Computed values

* gallium vanadium oxide (GaVO3) (P63/mmc): r2SCAN+U (remark: the magnetic order is undecided) magnetic moment 0.4 μ_B/atom
* aluminum fluoride (AlF4) (I41/amd), (101) surface plane: r²SCAN (remark: may be polar) specific surface energy 0.9 J m-2
* RhCdSn (Fddd): r²SCAN density 9.39 g/cm³, energy above the convex hull of competing phases 12 meV per atom, energy of cohesion 3.58 eV atom⁻¹, total density of states (TDOS) at EF 0.34 per eV per atom
* (110)-oriented LaMgZnTaO6 surface (P42/n): r²SCAN specific surface energy 1.4 J m-2
* Na-La-Hf-Be compound Na2La2Hf5Be11 (R-3m): r2SCAN+rVV10 density 6.14 g/cm³, energy of cohesion 4.47 eV atom⁻¹
* Gd8Lu4Al17Si3O45N3 (P1): an estimate of Ce³⁺'s light (r2SCAN+U ΔSCF and a learned potential's force constants, scaled to measurement) estimated photon energy of 5d → 4f emission from trivalent cerium 1.71 eV
* plumbous iodide (Fd-3m): HSE calculated band gap 3.4 eV; vs expt.: PbI2 (P-3m1): band gap 2.3 eV
* (116)-oriented BaLa2Ni6B6C3 surface (I4/mmm), non-spin-polarized: r²SCAN specific surface energy 1.0 J m-2